Computed values

## bare Cu(111) versus amorphous SiO2 with 4.1 OH per nm², initial uptake of triethylaluminium with no inhibitor, precursor at 10 Pa
transition-state theory on rev-vdW-DF2//r2SCAN+rVV10 (no better than guessing on published processes) results
remark: this method missed its lab check on sticking probabilities; first steps on ideal surfaces, not a film's selectivity; one patch of a glass that a learned potential made; the limits are for a further step that takes 1 s or no time; the slab has a lower form; this approach missed its lab check on selectivity; uptake on Cu(111) may be too high
lower bound on the base-10 logarithm of the uptake rate on Cu(111) relative to SiO2 at 150 °C: -2.9
lower bound on the base-10 logarithm of the uptake rate on Cu(111) relative to SiO2 at 250 °C: -3.3
lower bound on the base-10 logarithm of the uptake rate on Cu(111) relative to SiO2 at 350 °C: -3.5
maximum log10 ratio of uptake rates, Cu(111) over SiO2, at 150 °C (upper bound): 0.0
maximum log10 ratio of uptake rates, Cu(111) over SiO2, at 250 °C (upper bound): 0.0
maximum log10 ratio of uptake rates, Cu(111) over SiO2, at 350 °C (upper bound): 0.0